First-principles data

Within MGGAC, Pu4As3P in Pm-3m (+1% biaxial strain in the (001) plane) is found to have a D(E) averaged from about 0.2 eV below to about 0.2 eV above EF of 1.270 states/eV per atom, an electron spin polarization in an energy window around EF of 89.12 % and a largest atomic spin magnetic moment of 5.010 μB.
Within LDA, Fe2CoPd in P-6m2 (on the lattice of Fe2CoNi) is found to have a D(E) averaged from about 0.2 eV below to about 0.2 eV above EF of 1.829 states/eV per atom, a ⟨vF⟩ of 2.310 10⁵ m/s, an electron spin polarization in an energy window around EF of 27.81 % and a largest atomic spin magnetic moment of 0.799 μB.
Within LDA (VWN), LiMgPtBi in F-43m (on the lattice of LiMgPtSb) is found to have a D(E) averaged from about 0.2 eV below to about 0.2 eV above EF of 0.184 states/eV per atom and a ⟨vF⟩ of 6.439 10⁵ m/s.
Within r2SCAN, iron gallium nitride (Fe3GaN) in Cmcm, orthorhombic is found to have a D(E) averaged from about 0.2 eV below to about 0.2 eV above EF of 0.671 states/eV per atom, an electron spin polarization in an energy window around EF of -37.37 % and a largest atomic spin magnetic moment of 2.379 μB.